rVV10 run on Sb2SeTe2, neutral Te-on-Sb antisite (TeSb) (next to 2 Se and 4 Te) in a sheet, 20-atom simulation cell finished: computed electronic gap between occupied and empty levels = 0.000 eV
r2SCAN run on Sr2In3 in Fdd2, neutral Sr vacancy defect (VSr), 30-atom simulation cell, In-rich chemical potentials finished: E_form = 1.21 eV
HISS+SOC run on In2PBi in I-42d, (110) surface plane, 4.5 Å thick (remark: doubtful: it includes the strain energy of another functional's geometry) finished: surface energy per unit area = 0.38 J m-2
HSE06 run on MgCd2Se3 in C2 finished: heat of formation = -0.86 eV per atom
MEAM (force field) run on Pt8Al in I4/mmm, (100) surface plane, 4.1 Å thick finished: surface energy per unit area = 2.20 J m-2
r2SCAN run on FePt3 in P4/mmm, Sn substitutional on Fe (SnFe), 1 out of 8 finished: substitution energy = -0.19 eV
PBEsol run on La2Zr2BiSb in Fmm2 finished: bulk modulus = 75 GPa
r2SCAN run on PbCd2STe2 in P3m1, (11-20) surface plane, 7.0 Å thick finished: ionization potential (IP) = 5.28 eV
SG4 run on Au2Sn3 in P63/mmc, (0001) surface, 6.6 Å film finished: workfunction = 3.90 eV
optB88-vdW run on Ca6Au5Cu in C2/m finished: N(E) within ~0.4 eV of EF = 0.648 states/eV per atom
HSE06 run on Ti6Al2O in Fm-3m, neutral Al vacancy defect (VAl), 36-atom simulation cell (remark: doubtful) finished: cell spin magnetic moment = 0.250 μB, maximum atom-resolved spin moment = 0.020 μB
HSE06 run on SrRhAs in P63/mmc finished: N(E) within ~0.4 eV of EF = 0.684 states/eV per atom
PBEsol run on Ag8Al7Sn in R-3m, middle pair finished: N(E) within ~0.4 eV of EF = 0.298 states/eV per atom
r2SCAN run on Sr2GdO4 in Pbam, (010) surface plane, 10.0 Å thick finished: workfunction = 4.20 eV
MACE-MPA-0 (machine-learned potential) run on Mn2FeB2 in P4/mbm, (101) surface plane, 9.0 Å thick finished: surface energy per unit area = 3.18 J m-2
r2SCAN run on Pd5ZnP in P4/mmm, S substitutional on P (SP), 1 out of 4 finished: substitution energy = 0.94 eV
PBEsol run on Fe5NiAl6 in Cmmm, (010) surface plane, 18.1 Å thick (remark: doubtful) finished: spin polarization near the Fermi level = -53.23 %
TPSS run on rock salt ScS finished: N(E) within ~0.4 eV of EF = 0.518 states/eV per atom
r2SCAN run on LiCrSe2 in R-3m, (11-20) surface plane, 3.7 Å thick finished: mean nearest-neighbor separation = 2.435 Å, z_max − z_min of the slab's atomic positions = 2.302 Å, min. internuclear distance = 2.399 Å
rMS-RPBEl run on GdSeO3Cl in Pnma, P substitutional on O (PO) (2-fold site), 1 out of 12 finished: cell spin magnetic moment = 29 μB, maximum atom-resolved spin moment = 6.813 μB
HSE06 run on Mg3Sc3Pd2Au in P-62m, (10-10) surface, 18.7 Å film (remark: doubtful: it includes the strain energy of another functional's geometry) finished: surface energy per unit area = 1.21 J m-2
r2SCAN run on TiV3N in P4/mmm (remark: doubtful: the cell and its end members may not have kept one structure) finished: mixing enthalpy with respect to Pm-3m Ti4N and Pm-3m V4N = -10.41 meV/atom
LAK run on Na2Sb2Se3S in Pm (remark: doubtful) finished: directional harmonic mean hole mass ⟨1/mh*⟩⁻¹ = 0.970 mₑ
PBEsol run on La2Ir3PdAl4 in P-4m2, neutral Al interstitial, 40-atom cell, from the pure elements finished: E_form = 2.23 eV
r2SCAN run on ZrInSn in Cmcm, (001) surface, 8.3 Å film finished: mean nearest-neighbor separation = 2.968 Å, z_max − z_min of the slab's atomic positions = 6.521 Å, min. internuclear distance = 2.937 Å
r2SCAN run on V3RuRh4 in Amm2 (remark: doubtful: the cells may be in different spin or electronic states, so their differences needn't come from the stated change) finished: unit cell dimension a = 4.285 Å, length of lattice vector b = 5.375 Å, cell parameter along the c axis = 9.326 Å
HSE06+D3(BJ) run on ordered MoSSe0.75Te0.25 in P1, P substitutional on S (PS) (site 1 of 4), 1 out of 8 finished: substitution energy = 1.53 eV
WC run on Y3NbO7 in C2221 (remark: doubtful: it includes the strain energy of another functional's geometry) finished: heat of formation = -3.46 eV per atom
PBEsol run on Sc3Ag2Ga4 in C2/m finished: N(E) within ~0.2 eV of EF = 0.592 states/eV per atom, Voigt–Reuss–Hill shear modulus = 54.25 GPa, E_VRH = 136.4 GPa, νH = 0.257, polycrystalline P-wave velocity = 5.032 km s⁻¹, transverse elastic wave velocity in the polycrystal = 2.879 km s⁻¹
r²SCAN+rVV10 run on 2H-VS2 in P63/mmc, sheet, 1 layer finished: electron affinity = 5.80 eV
SevenNet-l3i5 (machine-learned potential) run on Cs2AlH5 in P4/mmm finished: volume = 20.3 Å^3/atom
HSEsol run on Zr2PbO2 in I4/mmm finished: N(E) within ~0.4 eV of EF = 0.364 states/eV per atom